First-principles data

At the r2SCAN level, the (10-10) surface of CaHgSn [P63mc] (8.3 Å film) shows an E_surf of 0.96 J m⁻².
According to r2SCAN, the LaRuNAs (100) surface [P4/nmm, #129] (thickness t = 8.1 Å) has an E_surf of 1.33 J m⁻².
At the PBEsol level, the BaMgAu2Ga (100) surface [I-4m2, #119] (thickness t = 6.6 Å) shows an E_surf of 0.82 J m⁻².
At the vdW-DF3-opt2 level, the (001) surface of Hf2NiC [Cmcm] (10.1 Å film) (remark: doubtful: it includes the strain energy of another functional's geometry) shows an E_surf of 2.77 J m⁻².
According to PBEsol, the ScHfAu4 (110) surface [P4/mmm, #123] (thickness t = 5.0 Å) has an E_surf of 1.32 J m⁻².
According to PBEsol, the ordered In0.25Al0.75P0.25As0.75 (11-20) surface [R3m, #160] (thickness t = 6.1 Å) has an E_surf of 0.82 J m⁻².
According to BLYP, the (11-20) surface of CaSnO3 [R-3] (5.5 Å film) (remark: doubtful: it includes the strain energy of another functional's geometry) has an E_surf of 0.90 J m⁻².
At the r2SCAN+SOC level, the Zr4RuRh (101) surface [P4/mmm, #123] (thickness t = 15.6 Å) (remark: doubtful: it includes the strain energy of another functional's geometry) shows an E_surf of 2.05 J m⁻².